Computed values

At the r2SCAN level, Ag3P16I3 [Pmn21] shows a net spin moment of 0.0 μB per atom. According to r2SCAN, the cobalt silicide CoSi [P-62m] has a net spin moment of 0.0 μB per atom. According to r2SCAN, the titanium iridium antimonide Ti6IrSb [Pm-3] has a net spin moment of 0.0 μB per atom. At the r2SCAN level, Ra2ScSbO6 [Fm-3m] shows a net spin moment of 0.0 μB per atom. According to PBEsol, monazite-type BiPO4 has a net spin moment of 0.0 μB per atom. According to r2SCAN+rVV10, Th2Sb2AsS [Pmma] has a net spin moment of 0.0 μB per atom. At the r2SCAN+rVV10 level, the sodium tin antimonide Na4SnSb3 [Pmm2] shows a net spin moment of 0.0 μB per atom. At the r2SCAN+rVV10 level, the Ba-Au-Sn-Bi compound BaAuSnBi [Cmcm] shows a net spin moment of 0.0 μB per atom. At the PBEsol level, LaAuSiH [P3m1] shows a net spin moment of 0.0 μB per atom. According to PBEsol, RbK4BH4 [I-4m2] has a net spin moment of 0.0 μB per atom. According to PBEsol, the Li-Ta-Pd compound LiTaPd2 [I4/mmm] has a net spin moment of 0.0 μB per atom. At the r2SCAN+rVV10 level, the cesium rubidium platinum hydride CsRb3PtH4 [I4mm] shows a net spin moment of 0.0 μB per atom.